First-principles data

formula & symmetry & theory & remark & result \\
\hline
tetragonal In5P2As3 & I-4m2 & MGGAC & - & hole effective mass (harmonic mean over directions) 0.187 m0 \\
Cs2Sn2PSb & P3m1 & DFT-PBEsol & - & hole effective mass (harmonic mean over directions) 0.367 m0; G_VRH 14.66 GPa; modulus of elasticity (Hill average) 36.90 GPa; C11 43.76 GPa; C12 18.11 GPa \\
monoclinic Ga4TeSe2S & Pm & DFT (LDA) & - & hole effective mass (harmonic mean over directions) 0.244 m0 \\
monoclinic PbGe2F6 & C2/m & DFT-PBEsol & - & hole effective mass (harmonic mean over directions) 1.316 m0 \\
triclinic HgI2Br & P1 & rVV10 & doubtful & hole effective mass (harmonic mean over directions) 1.130 m0 \\
Rb2TlI3 & Immm & DFT (r2SCAN) & doubtful & hole effective mass (harmonic mean over directions) 1.139 m0 \\
hexagonal CsZnAs & P-6m2 & vdW-DF3-opt2 & doubtful: the gap is so narrow that the bands may be inverted & hole effective mass (harmonic mean over directions) 0.141 m0 \\
MgAg2SiTe4 & I-4 & WC & - & hole effective mass (harmonic mean over directions) 0.252 m0 \\
orthorhombic GaAlSb2 & Pmc21 & DFT (LDA) & - & hole effective mass (harmonic mean over directions) 0.133 m0 \\
Cu2Al2SeTe3 & C2 & TASK & - & hole effective mass (harmonic mean over directions) 0.426 m0 \\
rhombohedral Sc2As2STe5 & R3m & r2SCAN+rVV10 & - & hole effective mass (harmonic mean over directions) 0.341 m0 \\
BaBi2S4 & R-3m & r2SCAN+rVV10+SOC & - & hole effective mass (harmonic mean over directions) 0.564 m0 \\
Li2Mg2AlGaO6 & C2 & LAK & doubtful & hole effective mass (harmonic mean over directions) 1.313 m0 \\
Rb2AuH5 & I4mm & DFT-PBEsol & doubtful & hole effective mass (harmonic mean over directions) 2.408 m0 \\
monoclinic IrSbP & P21/c & DFT-PBEsol & - & hole effective mass (harmonic mean over directions) 0.431 m0; G_VRH 103.5 GPa; modulus of elasticity (Hill average) 257.5 GPa; ν_VRH 0.244; isotropic aggregate V_P 5.424 km/s \\
trigonal TiSnPtS6 & P3m1 & DFT (LDA) & doubtful: the gap is so narrow that the bands may be inverted & hole effective mass (harmonic mean over directions) 1.481 m0 \\